Calculated properties

formula	space group	functional	result
Mg3 S1 Se2	Cc, #9	HSE	calculated band-gap energy 3.80 eV
Mn3Al	Fm-3m	r²SCAN	E$_{form}$ of the lowest-energy stoichiometric antisite pair 0.34 eV